Computed values

* WSSe (P-6m2), +3.6% shear strain between [1-100] and [0001]: r2SCAN+D3(BJ) lowest zone-centre optic mode frequency (negative when imaginary) 21.17 cm-1